Simulation summary

formula & space group & theory & result \\
\hline
SbPS4 & I-4 & DFT (PBEsol) & formation energy -0.15 eV per atom \\
epsilon-titanium hydride & No. 139 & DFT (PBEsol) & density of states within about 0.4 eV of the Fermi level 0.388 states/eV per atom \\
TaNbC$_{2}$ & No. 123 & DFT (r2SCAN) & formation energy -0.72 eV per atom \\
Ca3SbCl3 & Pm-3m & DFT (LDA) & hole mass (harmonic mean over directions) 0.306 m_e; shear modulus (Hill average) 25.17 GPa; Young's modulus (Hill average) 62.19 GPa; elastic constant C11 96.28 GPa; elastic constant C12 10.58 GPa \\